We ran r²SCAN on ScMg₅Ga₆ (Immm) and found that its absorptive part of the interband relative permittivity at 0.5 eV is 115, its absorptive part of the interband relative permittivity at 0.75 eV is 76, its absorptive part of the interband relative permittivity at 1 eV is 56, its absorptive part of the interband relative permittivity at 1.25 eV is 50, its absorptive part of the interband relative permittivity at 1.5 eV is 36 and its absorptive part of the interband relative permittivity at 2 eV is 20.